| Crystal | Case | Functional | Remark | ⁶⁷Zn Fermi contact coupling constant [MHz] | ⁶⁷Zn hyperfine principal value (smallest in magnitude) [MHz] | Intermediate-magnitude principal value of the ⁶⁷Zn hyperfine tensor [MHz] | Principal ⁶⁷Zn hyperfine coupling constant of largest magnitude [MHz] |
|---|---|---|---|---|---|---|---|
| amorphous gallium-zinc oxide (1:1 Ga:Zn) | Zn atom (neighbours O at 1.90, 1.97 and 1.99 Å; nearest metal Ga at 2.90 Å; 1.87 Å from the defect) with the most spin in its sphere at an O vacancy (charge +1; the missing O was bonded to 1 Ga and 3 Zn; nearest metals Zn at 1.9 Å, Zn at 1.9 Å, Ga at 2.0 Å, Zn at 2.1 Å and Zn at 3.7 Å) | HSE06 on r2SCAN geometries | not checked against measurements; a learned potential made the glass; the isotropic part lacks core polarization; this form is never the stable one in HSE06 | 140 | 132 | 134 | 154 |
| amorphous InGaZnO_x (In/Ga/Zn molar ratio 3/1/2) | Zn atom (neighbours O at 1.92, 2.00, 2.05 and 2.05 Å; H at 1.90 Å; nearest metal Ga at 3.00 Å; 1.9 Å from the defect) at interstitial H (charge 0; as H on metal; nearest metals Zn at 1.9 Å, In at 2.1 Å, In at 2.4 Å, Zn at 2.8 Å and In at 3.3 Å) | LAK on r2SCAN geometries | a learned potential made the glass; the structure isn't a minimum in HSE06; the isotropic part lacks core polarization; this form is never the stable one in HSE06 | -26.9 | -15.4 | -27.6 | -37.7 |
| melt-quenched amorphous InGaZnO4 (quench rate 3 K/ps) | Zn atom (neighbours O at 1.91, 1.94, 2.09, 2.17 and 2.29 Å; nearest metal Ga at 2.95 Å; 4.87 Å from the defect) at an O vacancy holding one H (charge 0; as H on metal; the missing O was bonded to 1 In, 1 Ga and 2 Zn; nearest metals Ga at 1.8 Å, Zn at 2.1 Å, In at 2.4 Å, Zn at 2.5 Å and Ga at 3.5 Å) | HSE06 on r2SCAN geometries | not checked against measurements; a learned potential made the glass; it may ionize in a larger cell; the isotropic part lacks core polarization; this form is never the stable one in HSE06 | 18.5 | 17.7 | 17.9 | 19.9 |
| amorphous InGaZnO_x (In/Ga/Zn molar ratio 1/3/6) | Zn atom (neighbours O at 1.94, 1.95 and 1.96 Å; H at 1.75 Å; nearest metal Ga at 2.88 Å; 1.75 Å from the defect) at interstitial H (charge 0; as H on metal; nearest metals Zn at 1.7 Å, Zn at 1.7 Å, Ga at 2.8 Å, Zn at 2.8 Å and Zn at 3.1 Å) | r²SCAN | a learned potential made the glass; the structure isn't a minimum in HSE06; the isotropic part lacks core polarization; this form is never the stable one in HSE06 | -27.9 | -12.3 | -34.9 | -36.5 |
| amorphous In-Ga-Zn oxide (In:Ga:Zn = 5:1:3) | Zn atom (neighbours O at 1.91, 1.96 and 1.97 Å; nearest metal Zn at 2.66 Å; 1.71 Å from the defect) at an O vacancy (charge +1; the missing O was bonded to 2 In and 2 Zn; nearest metals Zn at 1.7 Å, In at 2.1 Å, In at 2.2 Å, Zn at 2.9 Å and Zn at 3.4 Å) | HSE06 on r2SCAN geometries | not checked against measurements; a learned potential made the glass; the structure isn't a minimum in HSE06; it may ionize in a larger cell; the isotropic part lacks core polarization; this form is never the stable one in HSE06 | 175 | 167 | 168 | 190 |
| amorphous InGaZnO_x (In/Ga/Zn molar ratio 1/1/4) | Zn atom (neighbours O at 1.93, 1.96 and 2.02 Å; nearest metal Zn at 2.99 Å; 2.16 Å from the defect) at an O vacancy (charge +1; the missing O was bonded to 1 In, 1 Ga and 2 Zn; nearest metals Ga at 1.8 Å, Zn at 2.2 Å, In at 2.5 Å, Zn at 2.6 Å and Zn at 3.2 Å) | r²SCAN | not checked against measurements; a learned potential made the glass; the isotropic part lacks core polarization; this form is never the stable one in HSE06 | 93.0 | 89.0 | 90.0 | 102 |
| amorphous gallium-zinc oxide (1:5 Ga:Zn) | Zn atom (neighbours O at 1.97, 1.97 and 2.27 Å; nearest metal Zn at 2.62 Å; 1.92 Å from the defect) with the most spin in its sphere at an O vacancy holding one H (charge 0; as H on metal; the missing O was bonded to 4 Zn; nearest metals Zn at 1.9 Å, Zn at 1.9 Å, Zn at 1.9 Å, Zn at 2.7 Å and Zn at 2.9 Å) | r²SCAN | not checked against measurements; a learned potential made the glass; it may ionize in a larger cell; the isotropic part lacks core polarization; this form is never the stable one in HSE06 | 372 | 361 | 365 | 391 |
| amorphous InGaZnO_x (In/Ga/Zn molar ratio 5/1/6) | Zn atom (neighbours O at 1.91, 1.91 and 2.05 Å; nearest metal Zn at 2.87 Å; 1.92 Å from the defect) with the most spin in its sphere at an O vacancy (charge +1; the missing O was bonded to 1 In and 2 Zn; nearest metals Zn at 1.9 Å, Zn at 1.9 Å, In at 2.3 Å, Zn at 2.8 Å and Zn at 3.1 Å) | r²SCAN | not checked against measurements; a learned potential made the glass; it may ionize in a larger cell; the isotropic part lacks core polarization; this form is never the stable one in HSE06 | 156 | 146 | 151 | 171 |
| amorphous In-Zn oxide (In:Zn = 1:5) | Zn atom (neighbours O at 1.95, 2.00, 2.02 and 2.02 Å; nearest metal Zn at 2.74 Å; 2.42 Å from the defect) at interstitial H (charge 0; as H on metal; nearest metals Zn at 1.7 Å, Zn at 1.7 Å, Zn at 2.4 Å, Zn at 2.7 Å and Zn at 2.8 Å) | HSE06 on r2SCAN geometries | a learned potential made the glass; the isotropic part lacks core polarization; this form is never the stable one in HSE06 | -9.7 | -9.1 | -9.9 | -10.0 |
| amorphous indium-zinc oxide (1:3 In:Zn) | Zn atom (neighbours O at 1.92, 1.95 and 1.98 Å; H at 1.63 Å; nearest metal Zn at 2.82 Å; 1.63 Å from the defect) at an O vacancy holding two H (charge +1; as two H on metals; the missing O was bonded to 1 In and 3 Zn; nearest metals Zn at 1.9 Å, Zn at 2.1 Å, Zn at 2.2 Å, In at 2.4 Å and Zn at 3.0 Å) | r²SCAN | a learned potential made the glass; the structure isn't a minimum in HSE06; the isotropic part lacks core polarization; this form is never the stable one in HSE06 | 27.4 | 20.4 | 24.4 | 37.5 |
| amorphous InGaZnO_x (In/Ga/Zn molar ratio 1/3/2) | Zn atom (neighbours O at 1.91, 1.93, 1.93 and 2.04 Å; nearest metal Zn at 2.90 Å; 3.13 Å from the defect) at interstitial H (charge 0; as H on metal; nearest metals Zn at 1.8 Å, Ga at 1.9 Å, Ga at 2.8 Å, Ga at 2.8 Å and Zn at 3.1 Å) | LAK on r2SCAN geometries | a learned potential made the glass; the isotropic part lacks core polarization; this form is never the stable one in HSE06 | -15.3 | -12.5 | -14.2 | -19.3 |
| amorphous gallium-zinc oxide (1:2 Ga:Zn) | Zn atom (neighbours O at 1.88, 1.91 and 1.92 Å; nearest metal Zn at 2.79 Å; 2.1 Å from the defect) at an O vacancy (charge +1; the missing O was bonded to 1 Ga and 3 Zn; nearest metals Zn at 2.0 Å, Zn at 2.1 Å, Zn at 2.3 Å, Zn at 3.0 Å and Ga at 3.0 Å) | r²SCAN | not checked against measurements; a learned potential made the glass; the isotropic part lacks core polarization; this form is never the stable one in HSE06 | 46.6 | 36.2 | 42.7 | 61.0 |
| amorphous InGaZnO_x (In/Ga/Zn molar ratio 3/2/1) | Zn atom (neighbours O at 1.93, 1.96 and 2.05 Å; nearest metal Ga at 2.48 Å; 2.25 Å from the defect) at an O vacancy (charge +1; the missing O was bonded to 1 In, 1 Ga and 2 Zn; nearest metals Ga at 1.9 Å, Zn at 2.2 Å, Zn at 2.2 Å, In at 2.4 Å and In at 3.5 Å) | HSE06 on r2SCAN geometries | not checked against measurements; a learned potential made the glass; it may ionize in a larger cell; the isotropic part lacks core polarization; this form is never the stable one in HSE06 | 332 | 318 | 320 | 359 |
| amorphous In-Ga-Zn oxide (In:Ga:Zn = 1:1:2) | Zn atom (neighbours O at 1.91, 1.94, 1.97 and 2.05 Å; nearest metal Zn at 3.20 Å; 2.34 Å from the defect) at interstitial H (charge 0; as H on metal; nearest metals Zn at 1.7 Å, Ga at 2.0 Å, Zn at 2.3 Å, Ga at 2.5 Å and Ga at 3.4 Å) | LAK on r2SCAN geometries | a learned potential made the glass; the structure isn't a minimum in HSE06; the isotropic part lacks core polarization; this form is never the stable one in HSE06 | -12.3 | -11.7 | -12.0 | -13.2 |
| amorphous InGaZnO_x (In/Ga/Zn molar ratio 2/1/2) | Zn atom (neighbours O at 1.97, 1.99 and 1.99 Å; H at 1.86 Å; nearest metal Ga at 2.57 Å; 1.86 Å from the defect) at an O vacancy holding one H (charge 0; as H on metal; the missing O was bonded to 2 In and 2 Zn; nearest metals Zn at 1.9 Å, In at 2.1 Å, In at 2.3 Å, Zn at 2.4 Å and Ga at 2.7 Å) | r²SCAN | not checked against measurements; a learned potential made the glass; it may ionize in a larger cell; the isotropic part lacks core polarization; this form is never the stable one in HSE06 | 24.1 | 13.5 | 20.6 | 38.2 |